First-principles data

r2SCAN meta-GGA gives TaW4Bi (P4/nmm) a theoretical density of 16.34 g/cm^3, an E_compound − E_competing phases of 138 meV/atom, an atomisation energy per atom of 6.95 eV atom⁻¹ and a density of states at the Fermi energy of 0.42 per eV per atom. r2SCAN meta-GGA gives Zr3NbAs4 (Pm-3m) a theoretical density of 6.92 g/cm^3, an E_compound − E_competing phases of 166 meV/atom, an atomisation energy per atom of 5.40 eV atom⁻¹ and a density of states at the Fermi energy of 0.42 per eV per atom. r2SCAN meta-GGA predicts that MnAl2O5 (Cc) has a theoretical density of 4.37 g/cm^3, an E_compound − E_competing phases of 26 meV/atom and an atomisation energy per atom of 5.87 eV atom⁻¹. r2SCAN meta-GGA predicts that Cs3YIr2Te6 (C2/m) has a theoretical density of 6.69 g/cm^3, an E_compound − E_competing phases of 158 meV/atom and an atomisation energy per atom of 3.69 eV atom⁻¹. r2SCAN meta-GGA gives ErSc4SbAs4 (I4/m) a theoretical density of 5.74 g/cm^3, an E_compound − E_competing phases of 52 meV/atom and a density of states at the Fermi energy of 0.11 per eV per atom. r2SCAN+rVV10 gives AgZn2AlTe4 (I-42m) a theoretical density of 5.52 g/cm^3, an E_compound − E_competing phases of 5 meV/atom and an atomisation energy per atom of 3.00 eV atom⁻¹. r2SCAN+rVV10 gives Ga2BiSb (I-42d) a theoretical density of 6.52 g/cm^3, an E_compound − E_competing phases of 6 meV/atom, an atomisation energy per atom of 2.95 eV atom⁻¹ and a density of states at the Fermi energy of 0.00 per eV per atom. r2SCAN meta-GGA gives BCN (Cc) a theoretical density of 2.19 g/cm^3, an E_compound − E_competing phases of 90 meV/atom and an atomisation energy per atom of 7.03 eV atom⁻¹. Measurements on BCN (hexagonal) find a density of 2.237 g/cm³ (powder, X-ray density, sample 2 of 3, X-ray diffraction).